Computed values

The Sn$_{Ga}$–V$_{Zn}$ center in IGZO (InGaZnO$_{4}$) [P2/m] (Ga and Zn ordered in rows, charge -1, atom: O with 1 Ga at 1.85 Å, 1 Zn at 1.95 Å and 1 Sn at 2.04 Å, 2.0 Å from the defect) was studied in r2SCAN ΔSCF (remark: such values missed their lab check), where its O 1s BE shift referenced to the same crystallographic site in the pristine host equals -0.37 eV, its O 1s XPS chemical shift vs. the mean of all oxygen sites in the defect-free crystal equals -0.29 eV, its O 1s initial-state CLS vs. the equivalent site in defect-free bulk equals -0.43 eV and its ΔE$_{B}$(O 1s) due to final-state effects (vs. the same site in the pristine host) equals 0.06 eV. Within PBEsol ΔSCF on r2SCAN geometries, the Al$_{Hf}$–Si$_{Hf}$ center in monoclinic hafnia (charge -1, atom: O with 1 Si at 1.66 Å, 1 Al at 1.99 Å and 1 Hf at 2.15 Å, 1.7 Å from the defect) (remark: such values missed their lab check) is found to have an O 1s BE shift referenced to the same crystallographic site in the pristine host of 0.62 eV and an O 1s XPS chemical shift vs. the mean of all oxygen sites in the defect-free crystal of 0.38 eV. An O atom (in Cl3H3HfO4Ta; bonded to H and Ta) of the adsorbed product of the step Ta-O-H* + HfCl4 → Ta-O-HfCl3* + HCl (earlier: TaCl5 binds at O-H and loses Cl as HCl, then H2O replaces the grafted group's Cl with OH, releasing HCl (four times)) on α-cristobalite SiO$_{2}$(101) with 4.9 Q³ silanols/nm² (coverage 0.61 per nm²) was studied in HSE06 ΔSCF on r2SCAN+rVV10 geometries (remark: not checked against measurements; the product may have lower forms), where its O 1s XPS peak shift in binding energy, referenced to O with 2 bonded H neighbours in H$_{2}$O vapour equals -1.35 eV.